DFT results

Crystal  System  Method  Remark  p-orbital spin population in the atom's PAW sphere [electrons]
monoclinic hafnium oxide  Cu-Sn pair (Cu_i–Sn_Hf), charge +2, spin 1/2, about C1 symmetry, nucleus: O with 1 Cu at 1.93 Å, 2 Hf at 2.14 to 2.22 Å and 1 Sn at 2.15 Å, 1.93 Å from the atom with the most spin  HSE06  -  0.073
monoclinic gallium oxide  vacancy-Hf pair (V_Ga–Hf_Ga), charge -1, spin 1/2, on the Ga site with 4 O at a mean 1.84 Å and the Ga site with 4 O at a mean 1.84 Å, about Cs symmetry, nucleus: O with 2 Ga at 1.98 to 1.99 Å, with the most spin  HSE06  this charge is never the stable one  0.734
sapphire (alumina)  O-Cl pair (O_i–Cl_O), charge 0, spin 1/2, about C1 symmetry, nucleus: O with 4 Al at 1.82 to 2.02 Å, 3.95 Å from the atom with the most spin  HSE06  this charge is never the stable one  0.028
zircon-type hafnium silicate  Ti-F pair (Ti_Hf–F_O), charge 0, spin 1/2, about Cs symmetry, nucleus: O with 1 Si at 1.63 Å, 1 Ti at 2.20 Å and 1 Hf at 2.21 Å, 2.2 Å from the atom with the most spin  HSE06  -  -0.002